{"compound": "magnesium indium aluminum selenide MgInAlSe4", "space_group": "I-4", "system": "+1.5% biaxial strain in (110), no Poisson relaxation", "method": "r2SCAN", "lowest ω_opt(Γ) (< 0 if imaginary) [cm⁻¹]": 69.65, "⟨ε∞⟩": 5.250, "long-wavelength refractive index n∞ averaged over polarisation directions": 2.291}
{"compound": "strontium nickel phosphide SrNiP", "space_group": "P-6m2", "method": "r2SCAN", "lowest ω_opt(Γ) (< 0 if imaginary) [cm⁻¹]": 130.1}
{"compound": "chromium tungsten antimonide Cr3WSb8", "space_group": "P422", "system": "(110) in-plane biaxial strain of -1.2%", "method": "PET-OMat-S (machine-learned potential)", "lowest ω_opt(Γ) (< 0 if imaginary) [cm⁻¹]": 59.48}
{"compound": "cesium barium chloride CsBaCl3", "space_group": "P4/mbm", "system": "at the lattice parameters of CsSrCl3", "method": "PBEsol", "lowest ω_opt(Γ) (< 0 if imaginary) [cm⁻¹]": -50.94, "⟨ε∞⟩": 2.831, "long-wavelength refractive index n∞ averaged over polarisation directions": 1.683, "signed birefringence (nε − nω)": 0.038}
{"compound": "BaMn2Bi2", "space_group": "I4/mmm", "system": "at 0.5 GPa", "method": "MACE-MPA-0 (machine-learned potential)", "lowest ω_opt(Γ) (< 0 if imaginary) [cm⁻¹]": 42.05}
{"compound": "AgAlTe2 (silver aluminum ditelluride)", "space_group": "P-4m2", "method": "PBEsol", "lowest ω_opt(Γ) (< 0 if imaginary) [cm⁻¹]": 39.30}
{"compound": "magnesium calcium oxide MgCaO2", "space_group": "R-3m", "system": "(0001) in-plane biaxial strain of -1.6%", "method": "r2SCAN+D3(BJ)", "lowest ω_opt(Γ) (< 0 if imaginary) [cm⁻¹]": 226.8, "⟨ε∞⟩": 3.384, "long-wavelength refractive index n∞ averaged over polarisation directions": 1.840, "signed birefringence (nε − nω)": 0.011}
{"compound": "As3PTe6", "space_group": "Pm", "method": "PET-OMat-S+D3(BJ) (machine-learned potential)", "lowest ω_opt(Γ) (< 0 if imaginary) [cm⁻¹]": 45.57}
{"compound": "potassium rhodium oxide KRhO2", "space_group": "P6_3/mmc", "method": "PET-OMAD-S (machine-learned potential)", "lowest ω_opt(Γ) (< 0 if imaginary) [cm⁻¹]": 67.08, "lattice thermal conductivity (κxx + κyy + κzz)/3 at 300 K [W/mK]": 32.60, "lattice thermal conductivity κ⊥ (normal to c) at 300 K [W/mK]": 45.20, "lattice thermal conductivity κL along c at 300 K [W/mK]": 7.402, "lattice thermal conductivity (κxx + κyy + κzz)/3 at 300 K with one isotope per element [W/mK]": 33.29}
{"compound": "cesium copper carbide CsCuC2", "space_group": "P4/mmm", "method": "r2SCAN", "lowest ω_opt(Γ) (< 0 if imaginary) [cm⁻¹]": 28.69}
{"compound": "Al5GaSn", "space_group": "P4/mmm", "method": "PET-OMAD-S (machine-learned potential)", "lowest ω_opt(Γ) (< 0 if imaginary) [cm⁻¹]": -30.34}
{"compound": "scandium indium aluminum nitride Sc3In2Al2N7", "space_group": "R-3m", "system": "(0001) in-plane biaxial strain of +2%", "method": "HSE06", "lowest ω_opt(Γ) (< 0 if imaginary) [cm⁻¹]": 74.45}
{"compound": "chalcopyrite copper gallium ditelluride", "system": "+2% uniaxial deformation along [100]", "method": "HISS+SOC", "lowest ω_opt(Γ) (< 0 if imaginary) [cm⁻¹]": 60.78}
{"compound": "HfZrGeN", "space_group": "P-6m2", "method": "MACE-MPA-0 (machine-learned potential)", "lowest ω_opt(Γ) (< 0 if imaginary) [cm⁻¹]": 58.90}
{"compound": "SnB2O3F2", "space_group": "P31m", "method": "rVV10", "lowest ω_opt(Γ) (< 0 if imaginary) [cm⁻¹]": 114.5}
{"compound": "InAl3N3As", "space_group": "Pm", "method": "PET-OMAD-S (machine-learned potential)", "lowest ω_opt(Γ) (< 0 if imaginary) [cm⁻¹]": 79.85}
{"compound": "CaS2 (calcium disulphide)", "space_group": "Immm", "method": "LDA", "remark": "doubtful: differences from other cells or methods may come from unequal k-meshes, smearings or other settings", "lowest ω_opt(Γ) (< 0 if imaginary) [cm⁻¹]": 114.4}
{"compound": "Cu3N", "space_group": "P6322", "method": "MACE-MPA-0 (machine-learned potential)", "lowest ω_opt(Γ) (< 0 if imaginary) [cm⁻¹]": 78.42}
{"compound": "Zn2SnGeAs4", "space_group": "I-4", "method": "r2SCAN", "lowest ω_opt(Γ) (< 0 if imaginary) [cm⁻¹]": 69.81, "lattice thermal conductivity (κxx + κyy + κzz)/3 at 300 K [W/mK]": 15.71, "lattice thermal conductivity κ⊥ (normal to c) at 300 K [W/mK]": 15.44, "lattice thermal conductivity κL along c at 300 K [W/mK]": 16.24, "lattice thermal conductivity (κxx + κyy + κzz)/3 at 300 K with one isotope per element [W/mK]": 16.12}
{"compound": "In3SbTe2", "space_group": "I4/mmm", "method": "MACE-MPA-0 (machine-learned potential)", "lowest ω_opt(Γ) (< 0 if imaginary) [cm⁻¹]": 24.94}
{"compound": "rubidium mercury fluoride Rb2HgF5", "space_group": "P4/mmm", "system": "at the lattice parameters of Cs2HgF5", "method": "HSE06", "lowest ω_opt(Γ) (< 0 if imaginary) [cm⁻¹]": -49.49}
{"compound": "Ni-Au-Cu compound NiAu2Cu", "space_group": "Pmmm", "method": "MACE-MPA-0 (machine-learned potential)", "lowest ω_opt(Γ) (< 0 if imaginary) [cm⁻¹]": 72.61}
{"compound": "MoSi2C3", "space_group": "Imm2", "method": "SevenNet-0 (machine-learned potential)", "lowest ω_opt(Γ) (< 0 if imaginary) [cm⁻¹]": 139.4}
{"compound": "Sn2TaSe4Te2", "space_group": "C2/m", "method": "rVV10", "lowest ω_opt(Γ) (< 0 if imaginary) [cm⁻¹]": -76.74}